monoclinic B1 Hf1 Zr1 in P2/m, no. 10, 1/1 superlattice
functional: DFT (r2SCAN)
near-Fermi-level density of states (DOS, window half-width ≈ 0.4 eV): 0.561 states/eV per atom

rhombohedral Nb1 S1 Se1 in R-3m, no. 166, 2/2 superlattice
functional: r²SCAN+D3(BJ)
near-Fermi-level density of states (DOS, window half-width ≈ 0.4 eV): 0.529 states/eV per atom

rhombohedral ordered In2Se0.5S0.5 in R-3m, no. 166, 2/2 superlattice
functional: hybrid DFT (HSE06)
near-Fermi-level density of states (DOS, window half-width ≈ 0.4 eV): 0.288 states/eV per atom

rhombohedral Cr1 V4 in R-3m, no. 166
functional: DFT (PBEsol)
near-Fermi-level density of states (DOS, window half-width ≈ 0.4 eV): 1.330 states/eV per atom

monoclinic Se4 Sn1 Ti1 in C2/m, no. 12
functional: SCAN+rVV10
near-Fermi-level density of states (DOS, window half-width ≈ 0.4 eV): 0.314 states/eV per atom

hexagonal Co2 Fe2 Ni1 Pt1 in P6/mmm, no. 191, 2/2 superlattice
functional: DFT (PBEsol)
near-Fermi-level density of states (DOS, window half-width ≈ 0.4 eV): 1.116 states/eV per atom
near-EF spin polarization: -18.24 %
largest single-site spin moment (m_max): 2.109 μB
element-resolved orbital moment for the most magnetic element: 0.042 μB

Sn4S2Se5Te in P3m1
functional: DFT (PBEsol)
near-Fermi-level density of states (DOS, window half-width ≈ 0.4 eV): 0.165 states/eV per atom

orthorhombic Au1 Ba1 Ga1 in Pnma, no. 62
functional: DFT (PBEsol)
near-Fermi-level density of states (DOS, window half-width ≈ 0.4 eV): 0.537 states/eV per atom

Mg2YSiGe in Cmmm, 1 + 1 superlattice
functional: WC
near-Fermi-level density of states (DOS, window half-width ≈ 0.4 eV): 0.428 states/eV per atom

hexagonal ordered IrSn0.5Ge0.5 in P-6m2, no. 187, 1/1 superlattice
functional: hybrid DFT (HSE06)
near-Fermi-level density of states (DOS, window half-width ≈ 0.4 eV): 0.286 states/eV per atom

tetragonal ordered Cd0.5Hg0.5S in P4/mmm, no. 123, 3/3 superlattice
functional: AM05
near-Fermi-level density of states (DOS, window half-width ≈ 0.4 eV): 0.335 states/eV per atom

hexagonal Al1 Au2 Mg1 in P63/mmc, no. 194
functional: DFT (PBEsol)
near-Fermi-level density of states (DOS, window half-width ≈ 0.4 eV): 0.219 states/eV per atom

Ta in Im-3m
functional: DFT (LDA)
near-Fermi-level density of states (DOS, window half-width ≈ 0.4 eV): 1.304 states/eV per atom

hexagonal Al5 W1 in P6322, no. 182
functional: DFT (PBEsol)
near-Fermi-level density of states (DOS, window half-width ≈ 0.4 eV): 0.186 states/eV per atom

orthorhombic Ge1 Lu1 in Cmcm, no. 63
functional: HSEsol+SOC
near-Fermi-level density of states (DOS, window half-width ≈ 0.4 eV): 0.347 states/eV per atom

MgIr2CoC in P4/mmm
functional: DFT (PBEsol)
near-Fermi-level density of states (DOS, window half-width ≈ 0.4 eV): 0.623 states/eV per atom
near-EF spin polarization: -5.90 %

LuScSe2 in P-3m1, 4 + 4 superlattice
functional: DFT (PBEsol)
remark: doubtful: the k-mesh, or the interpolation on it, may be too coarse
near-Fermi-level density of states (DOS, window half-width ≈ 0.4 eV): 0.408 states/eV per atom

orthorhombic Ru1 Ta5 in Cmmm, no. 65
functional: MS-PBEl
near-Fermi-level density of states (DOS, window half-width ≈ 0.4 eV): 0.770 states/eV per atom

tetragonal Ir2 Mg2 Ti1 V1 Zn2 in P-4m2, no. 115, 1/1 superlattice
functional: hybrid DFT (HSE06)
near-Fermi-level density of states (DOS, window half-width ≈ 0.4 eV): 0.446 states/eV per atom

orthorhombic Ge1 Hf1 in Pnma, no. 62
functional: DFT (r2SCAN)
near-Fermi-level density of states (DOS, window half-width ≈ 0.4 eV): 0.264 states/eV per atom

L12 MnNi3
functional: DFT (LDA)
near-Fermi-level density of states (DOS, window half-width ≈ 0.4 eV): 1.185 states/eV per atom
near-EF spin polarization: 33.17 %
largest single-site spin moment (m_max): 2.683 μB
MAE (positive for easy axis): 0.000 meV/atom
magnetocrystalline anisotropy energy per unit volume (positive values favor an easy axis): 0.000 MJ/m³
element-resolved orbital moment for the most magnetic element: 0.038 μB
lab value: ordered moment 3.18 μB (powder, for Mn, ordered, W = 0.905, neutron diffraction), magnetic anisotropy constant 0.03 MJ/m³ (L1_2)

rhombohedral ordered LuSb0.5As0.5 in R-3m, no. 166
functional: revTPSS
near-Fermi-level density of states (DOS, window half-width ≈ 0.4 eV): 0.169 states/eV per atom

orthorhombic Ag1 Ti1 in Pmma, no. 51
functional: DFT (LDA)
near-Fermi-level density of states (DOS, window half-width ≈ 0.4 eV): 1.303 states/eV per atom
near-EF spin polarization: -0.53 %

orthorhombic Ni2 Pd2 Ti1 Zr1 in Cmmm, no. 65, 1/1 superlattice
functional: TM
near-Fermi-level density of states (DOS, window half-width ≈ 0.4 eV): 0.779 states/eV per atom

orthorhombic Mg4 Pd3 Pt3 Ta2 in Pmma, no. 51, 2/2 superlattice
functional: r²SCAN+SOC
near-Fermi-level density of states (DOS, window half-width ≈ 0.4 eV): 0.432 states/eV per atom

cubic Co1 Ta1 Ti1 W1 in F-43m, no. 216
functional: MVS
near-Fermi-level density of states (DOS, window half-width ≈ 0.4 eV): 0.600 states/eV per atom

hexagonal Ge1 Ni1 V1 in P-6m2, no. 187
functional: DFT (LDA)
near-Fermi-level density of states (DOS, window half-width ≈ 0.4 eV): 1.010 states/eV per atom

Ti2MoRu4Ag in P4/mmm
functional: rSCAN
near-Fermi-level density of states (DOS, window half-width ≈ 0.4 eV): 0.622 states/eV per atom

orthorhombic As2 Ta1 W1 in Pmc21, no. 26, 1/1 superlattice
functional: DFT (PBEsol)
near-Fermi-level density of states (DOS, window half-width ≈ 0.4 eV): 0.430 states/eV per atom

ScRh2NiB in P4/mmm
functional: DFT (PBEsol)
remark: doubtful: the average over energy may be far from the value at the Fermi level itself, and can even change the other way
near-Fermi-level density of states (DOS, window half-width ≈ 0.4 eV): 0.168 states/eV per atom

orthorhombic Cu5 In1 Pb1 Pt5 in Pmm2, no. 25, 2/2 superlattice
functional: DFT (r2SCAN)
near-Fermi-level density of states (DOS, window half-width ≈ 0.4 eV): 0.397 states/eV per atom

rhombohedral Ag1 Co6 Ir1 Nb2 Ta2 in R3m, no. 160, 2/2 superlattice
functional: r²SCAN+rVV10
near-Fermi-level density of states (DOS, window half-width ≈ 0.4 eV): 0.896 states/eV per atom
near-EF spin polarization: -7.87 %
largest single-site spin moment (m_max): 1.810 μB